Computed values

In experiments on LiTaO3 (R3c), the density is 7.45 g/cm³ (trigonal, single crystal, 298 K). We ran r2SCAN+rVV10 on ferroelectric LiTaO3 in R3c and found that its mass density is 7.53 g/cc and its crystal binding energy relative to isolated atoms is 6.68 eV per atom.